Computed values

crystal, symmetry, system, experimental value, theory, remark, result
Mn1 Ni5, "P-62m, no. 189", -, -, LDA, -, net magnetic moment μ 0.90 μB/atom
Co1 Ge2, "C2/m, no. 12", -, -, GGA-PBEsol, -, formation energy -0.20 eV/atom
Ag1 Au4 Pd1, "F-43m, no. 216", -, -, EAM (force field), -, atomic volume 17.5 Å3/atom
Zr2AlB, R-3m, -, -, TASK, -, electronic density of states near the Fermi level (within about 0.2 eV) 0.484 states/eV per atom; average vF 4.560 10⁵ m/s
L10 AuCu, -, "+1.6% uniaxial strain along [110], other dimensions held", -, r²SCAN, doubtful, average vF 9.955 10⁵ m/s
CaIn2O4, R-3m, on the lattice of SrIn2O4, "unstrained CaIn2O4 (Pnma): band gap = 3.2 eV (powder, approximate, RuO2-loaded photocatalyst)", rev-vdW-DF2, -, theoretical smallest valence-to-conduction band gap at the same k-point 0.675 eV
Au1 Cu4 Rh1, "Pmmm, no. 47", +3% biaxial strain in the (001) plane, -, r²SCAN, -, electronic density of states near the Fermi level (within about 0.2 eV) 0.687 states/eV per atom; average in-plane stress (σxx + σyy)/2 (tensile > 0) 4.269 GPa
Co2Pt2Ni3, R-3m, -2.4% uniaxial strain along [1-100], -, r²SCAN, -, electronic density of states near the Fermi level (within about 0.2 eV) 1.040 states/eV per atom; spin polarisation near the Fermi level -71.58 %; largest local spin magnetic moment μ_spin 2.056 μB; E(ε) − E(0) 6.971 meV atom⁻¹; stress along the uniaxial loading direction (positive for tension) -7.642 GPa
Ba2 Ni1 Pd1 Sb2, "P-6m2, no. 187", +2.4% biaxial strain in the (0001) plane, -, MACE-MPA-0 (machine-learned potential), -, atomic volume 30.1 Å3/atom
Ba2AuN, Cmcm, -, -, MS-B86bl, -, relative energy vs. the R-3m polymorph 0.65 meV atom⁻¹
ordered Mg₀.₂₅Zn₀.₇₅S₀.₇₅Te₀.₂₅, "P3m1, no. 156", -, -, PET-MAD-S 1.6+D3(BJ) (machine-learned potential), without LO-TO splitting, highest phonon wavenumber at q = 0 (without LO–TO splitting) 393 cm⁻¹
Cs3 F6 Tl1, "I4/mmm, no. 139", -, -, SevenNet-l3i5+D3(BJ) (machine-learned potential), -, formation energy -2.49 eV/atom